DFT results

Formula, Symmetry, Case, Method, Remark, Lattice thermal conductivity (LTC) at T = 200 K [W/m·K], Lattice thermal conductivity (LTC) at T = 400 K [W/m·K], Lattice thermal conductivity (LTC) at T = 600 K [W/m·K]
periclase (MgO), -, "rhenium dopant on a magnesium site, charge +2, 3 unpaired electrons, no free-carrier scattering, 1e20 defects/cm³", PBEsol (partly with r2SCAN force constants) + T-matrix and Boltzmann transport, the same calculation in r2SCAN missed its lab check on dopants that give free carriers; the defect's scattering is probably a little low; leaves out scattering by the defect's spin or reorientation, 47.3, 28.3, 19.3
3C-SiC, F-43m, "Fe on C's site, charge +3, 3 unpaired electrons, Fe relaxed off the site, like an interstitial beside a vacancy, no free-carrier scattering, 1e20 defects/cm³", PBEsol (partly with r2SCAN force constants) + T-matrix and Boltzmann transport, "the same calculation in r2SCAN missed its lab check on dopants that give free carriers; the defect's scattering is probably a little low; leaves out scattering by the defect's spin or reorientation; may not be converged in the phonon mesh; from a small supercell, whose images affect the defect strongly", 225, 127, 93.3
monoclinic HfO2, "P21/c, #14", "cobalt dopant on a hafnium site, charge -2, 3 unpaired electrons, no free-carrier scattering, 1e20 defects/cm³, averaged over directions", HSE06 (partly with r2SCAN force constants) + T-matrix and Boltzmann transport, the same calculation in r2SCAN missed its lab check on dopants that give free carriers; the defect's scattering is probably a little low; leaves out scattering by the defect's spin or reorientation; the host's anharmonic force constants fit less well than usual, 16.9, 8.57, 5.94
diamond cubic Si, Fd-3m, "interstitial Ta, charge +2, 3 unpaired electrons, no free-carrier scattering, 1e20 defects/cm³", HSE06 (partly with r2SCAN force constants) + T-matrix and Boltzmann transport, the same calculation in r2SCAN missed its lab check on dopants that give free carriers; leaves out scattering by the defect's spin or reorientation, 66.0, 41.7, 31.9
beta-Si3N4, -, "selenium dopant on a nitrogen site, 2c (on the threefold axis) N site, charge -1, no free-carrier scattering, 1e20 defects/cm³, averaged over directions", r2SCAN + T-matrix and Boltzmann transport, this method missed its lab check on dopants that give free carriers; the defect's scattering is probably a little low; may not be converged in the phonon mesh; this method makes the pure crystal's conductivity far too high, 104, 59.2, 43.5
zinc-blende InAs, "F-43m, #216", "cadmium dopant on an indium site, charge -1, no free-carrier scattering, 1e20 defects/cm³", PBEsol (partly with r2SCAN force constants) + T-matrix and Boltzmann transport, the same calculation in r2SCAN missed its lab check on dopants that give free carriers; the defect's scattering is probably a little low; the host's gap nearly or wholly closes in this functional, 27.6, 12.5, 7.68